an intermediate of the gas-phase insertion HfF4 + SiHCl → Hf(SiHClF)F3 (singlet, with both the old and the new bonds) was studied in r2SCAN-D4//ωB97X-D3(BJ) (remark: not checked against measurements), where its ΔH(298 K) relative to separated reactants equals -114.4 kJ/mol.

Mg at the In position paired with an O-site vacancy (Mg_In–V_O) in bixbyite indium(III) oxide in No. 206 (indium site having 6 oxygen neighbours, mean distance 2.19 Å, excess of spin-up over spin-down worth 1 μB at charge +2 and 0 μB at charge +1, charge +1 relaxed to a metastable form) was studied in DFT-r2SCAN (remark: one charge would lose its carrier to a band; depends on the cell's size), where its mass-weighted displacement ΔQ between charge states +2 and +1 equals 0.94 amu^½ Å and its largest atom displacement on changing charge state, +2/+1 equals 0.06 Å.

Within r2SCAN ΔSCF on r2SCAN+rVV10 geometries, a Ge atom (bonded to 4 Cl) of intact adsorbed GeCl4 on Ru(0001) surface with a 1/4 ML p(2×2) oxygen adlayer in hcp hollow sites (at a coverage of 0.99/nm²) (remark: its lab check passed, but had no case like this; a 3p hole stands in for the 3d one; at best metastable, as a reacted form is lower) is found to have a binding energy of the Ge 3d5/2 photoemission line (zero at the Fermi level, calibrated using one measured line) of 31.40 eV.

Within rev-vdW-DF2 on r2SCAN+rVV10 geometries, the reaction Si-O + CH3OH → Si-OCH3 + H-O of one molecule with one Si-O bond in porous low-k organosilicate glass (SiCOH) with two methyl groups per three Si atoms (simulated as Si27C18O45H54) (one representative site, d(Si–O) = 1.62 Å, ∠Si–O–Si = 139°, attacked Si bound to 3 O + 1 C, leaving O to 2 Si) (remark: not checked against measurements; the glass is a bond-switching model) is found to have an E(pre-reaction complex) − E(empty glass) − E(free molecule) of -0.39 eV.